DFT results

rhombohedral LaAlO₃ (space group R3̄c, #167), N_O-Mg_Al, in its lowest form at each charge / DD-r2SCAN (remark: rough, as the host's stress is far from linear; the supercell may bias an open shell's anisotropy; not checked against measurements) / slope of the formation energy with tensile biaxial strain in the (001) plane (charge +3, Fermi level at the valence band top) -259 meV/% / slope of the formation energy with tensile strain under uniaxial stress along [100] (charge +3, Fermi level at the valence band top, minimum over orientations) -184 meV/% / slope of the formation energy with tensile strain under uniaxial stress along [100] (charge +3, Fermi level at the valence band top, maximum over orientations) 149 meV/%
monoclinic ZrO₂ (space group P2₁/c, #14), Ta_Zr-La_Zr, in its lowest form at each charge / HSE06 (remark: the supercell may bias an open shell's anisotropy; not checked against measurements) / slope of the formation energy with tensile biaxial strain in the (001) plane (charge -1, Fermi level at the valence band top) -229 meV/% / slope of the formation energy with tensile strain under uniaxial stress along [100] (charge -1, Fermi level at the valence band top) -98 meV/%
β-Si₃N₄ (space group P6₃/m, #176), Fe_Si, in its lowest form at each charge / DD-r2SCAN (remark: the supercell may bias an open shell's anisotropy; not checked against measurements) / slope of the formation energy with tensile biaxial strain in the (001) plane (charge -2, Fermi level at the valence band top) -227 meV/% / slope of the formation energy with tensile strain under uniaxial stress along [100] (charge -2, Fermi level at the valence band top, minimum over orientations) -102 meV/% / slope of the formation energy with tensile strain under uniaxial stress along [100] (charge -2, Fermi level at the valence band top, maximum over orientations) -31 meV/%
Cu2 O1 (space group Pn3̄m, #224), Zn_Cu-Cl_O, in its lowest form at each charge / HSE06 (remark: the supercell may bias an open shell's anisotropy; not checked against measurements) / slope of the formation energy with tensile biaxial strain in the (001) plane (charge +1, Fermi level at the valence band top, minimum over orientations) -72 meV/% / slope of the formation energy with tensile biaxial strain in the (001) plane (charge +1, Fermi level at the valence band top, maximum over orientations) 4 meV/% / slope of the formation energy with tensile strain under uniaxial stress along [110] (charge +1, Fermi level at the valence band top, minimum over orientations) -26 meV/% / slope of the formation energy with tensile strain under uniaxial stress along [110] (charge +1, Fermi level at the valence band top, maximum over orientations) 9 meV/%
N2 O1 Si2 (space group Cmc2₁, #36), V_Si-V_O, in its lowest form at each charge / r²SCAN (remark: the spin is unsure; the supercell may bias an open shell's anisotropy; not checked against measurements) / slope of the formation energy with tensile biaxial strain in the (001) plane (charge 0) -10 meV/% / slope of the formation energy with tensile strain under uniaxial stress along [100] (charge 0) 19 meV/%
hafnon (HfSiO₄), V_O-Ti_Hf, in its lowest form at each charge / r²SCAN (remark: the supercell may bias an open shell's anisotropy; not checked against measurements) / slope of the formation energy with tensile biaxial strain in the (001) plane (charge +1, Fermi level at the valence band top) 16 meV/% / slope of the formation energy with tensile strain under uniaxial stress along [100] (charge +1, Fermi level at the valence band top, minimum over orientations) -75 meV/% / slope of the formation energy with tensile strain under uniaxial stress along [100] (charge +1, Fermi level at the valence band top, maximum over orientations) 91 meV/%
rutile GeO₂ (space group P4₂/mnm, #136), Cr_Ge, in its lowest form at each charge / r²SCAN (remark: the supercell may bias an open shell's anisotropy; not checked against measurements) / slope of the formation energy with tensile biaxial strain in the (001) plane (charge +1, Fermi level at the valence band top) 4 meV/% / slope of the formation energy with tensile strain under uniaxial stress along [100] (charge +1, Fermi level at the valence band top) 1 meV/%
hexagonal La2O3 (space group P-3m1), F on O's site next to Hf on La's site, in its lowest form at each charge / DD-r2SCAN (remark: the supercell may bias an open shell's anisotropy; unreliable, as a carrier is only weakly bound; not checked against measurements) / slope of the formation energy with tensile biaxial strain in the (001) plane (charge +1, Fermi level at the valence band top) 52 meV/% / slope of the formation energy with tensile strain under uniaxial stress along [100] (charge +1, Fermi level at the valence band top, minimum over orientations) -47 meV/% / slope of the formation energy with tensile strain under uniaxial stress along [100] (charge +1, Fermi level at the valence band top, maximum over orientations) 45 meV/%
β-Ga₂O₃, Zn_Ga-Mg_Ga, in its lowest form at each charge / HSE06 (remark: the supercell may bias an open shell's anisotropy; not checked against measurements) / slope of the formation energy with tensile biaxial strain in the (001) plane (charge -1, Fermi level at the valence band top) -139 meV/% / slope of the formation energy with tensile strain under uniaxial stress along [100] (charge -1, Fermi level at the valence band top) -51 meV/%
monoclinic HfO₂ (space group P2₁/c, #14), Ta_Hf-N_O, in its lowest form at each charge / r²SCAN (remark: the supercell may bias an open shell's anisotropy; not checked against measurements) / slope of the formation energy with tensile biaxial strain in the (001) plane (charge -1, Fermi level at the valence band top) -20 meV/% / slope of the formation energy with tensile strain under uniaxial stress along [100] (charge -1, Fermi level at the valence band top) -55 meV/%
low quartz (SiO₂), V_Si-As_Si, in its lowest form at each charge / r²SCAN (remark: depends on the cell's size; the supercell may bias an open shell's anisotropy; not checked against measurements) / slope of the formation energy with tensile biaxial strain in the (001) plane (charge +1, Fermi level at the valence band top) -76 meV/% / slope of the formation energy with tensile strain under uniaxial stress along [100] (charge +1, Fermi level at the valence band top, minimum over orientations) -114 meV/% / slope of the formation energy with tensile strain under uniaxial stress along [100] (charge +1, Fermi level at the valence band top, maximum over orientations) 15 meV/%
α-Al2O3 (space group R-3c), C on O's site next to F on O's site, in its lowest form at each charge / DD-r2SCAN (remark: the pair may not be bound; the supercell may bias an open shell's anisotropy; not checked against measurements) / slope of the formation energy with tensile biaxial strain in the (001) plane (charge +2, Fermi level at the valence band top) -81 meV/% / slope of the formation energy with tensile strain under uniaxial stress along [100] (charge +2, Fermi level at the valence band top, minimum over orientations) -42 meV/% / slope of the formation energy with tensile strain under uniaxial stress along [100] (charge +2, Fermi level at the valence band top, maximum over orientations) -5 meV/%